compound	space group	system	theory	remark	surface energy γ [J m-2]
HfNi₄As₂ (201) surface	P4₂/mnm	non-spin-polarized	DFT-r2SCAN	-	1.57
CsCl-type IrGa (100) surface	-	-	DFT-r2SCAN	-	1.42
TiV₂O₆ (101) surface	Cm	-	r2SCAN+U+rVV10	-	1.02
Hf₃MnFe₈ (022̄1) surface	R3m	-	DFT-r2SCAN	-	2.61
Ba₃SnO₅ (101) surface	I4/mcm	-	DFT-r2SCAN	-	0.59
Ti₅Al₂Sn (114) surface	I4/mmm	-	DFT-r2SCAN	-	1.63
Sc₁₂Al₁₁AsN₂₄ (101̄) surface	Pm	-	DFT-r2SCAN	may be polar	1.77
Zn₁₆TeSe₁₅ (043) surface	Cm	-	DFT-r2SCAN	-	0.36
PtBrCl (112̄0) surface	R3̄m	-	r2SCAN+rVV10	-	0.16
Fe₃Ir₈ (001) surface	C2/m	-	DFT-r2SCAN	-	2.60
Y₂Ni₁₂Sb₇ (213̄1) surface	P6̄	non-spin-polarized	DFT-r2SCAN	perhaps lowered by a distortion	0.94
BiZr₄Te₃ (101̄2) surface	P6̄m2	-	r2SCAN+D4	-	1.21